DFT results

- Pb2SnSTe2 [No. 156], -1.6% biaxial strain in the (0001) plane: vdW-DF3-opt2 E(ε) − E(0) 3.508 meV atom⁻¹, average in-plane normal stress (+ tensile, − compressive) -1.116 GPa
- α-cristobalite SiO2 [P41212], +2% biaxial strain in the (100) plane: PBEsol E(ε) − E(0) 0.723 meV atom⁻¹, average in-plane normal stress (+ tensile, − compressive) 0.757 GPa
- FrKI2 [R-3m], +1.5% biaxial strain in the (0001) plane: BEEF-vdW E(ε) − E(0) 0.894 meV atom⁻¹, average in-plane normal stress (+ tensile, − compressive) 0.176 GPa
- Ga2TeS [P-3m1], +6.75% shear strain between [1-100] and [0001]: rVV10 E(ε) − E(0) 2.402 meV atom⁻¹, shear component of the stress tensor 0.057 GPa
- AgGaTe2 [No. 122], -2.25% uniaxial strain along [110], other dimensions held: r2SCAN E(ε) − E(0) 3.788 meV atom⁻¹, uniaxial stress (tension positive) -1.783 GPa
- RuCoNiAl3 [P4mm], -2% biaxial strain in the (110) plane: MACE-MPA-0 (machine-learned potential) E(ε) − E(0) 12.47 meV atom⁻¹, average in-plane normal stress (+ tensile, − compressive) -8.435 GPa
- Heusler Co2MnGa [No. 225], +1.5% uniaxial strain along [111]: PET-OMat-S (machine-learned potential) E(ε) − E(0) 2.584 meV atom⁻¹, uniaxial stress (tension positive) 4.699 GPa
- CsRbHCl [No. 160], +0.8% biaxial strain in the (0001) plane: PBEsol E(ε) − E(0) 0.253 meV atom⁻¹, average in-plane normal stress (+ tensile, − compressive) 0.151 GPa
- chalcopyrite AgAlTe2, -1.6% biaxial strain in the (110) plane: r2SCAN+D3(BJ) E(ε) − E(0) 3.774 meV atom⁻¹, average in-plane normal stress (+ tensile, − compressive) -1.248 GPa
- gahnite (ZnAl2O4), -2% biaxial strain in the (110) plane: r2SCAN E(ε) − E(0) 10.23 meV atom⁻¹, average in-plane normal stress (+ tensile, − compressive) -8.821 GPa
- Cs3Ag2Cl2Br3 [No. 139], +1% uniaxial strain along [110]: PBEsol E(ε) − E(0) 0.368 meV atom⁻¹, uniaxial stress (tension positive) 0.327 GPa
- baddeleyite-type HfO2, +1% biaxial strain in the (010) plane: r2SCAN E(ε) − E(0) 1.859 meV atom⁻¹, average in-plane normal stress (+ tensile, − compressive) 2.913 GPa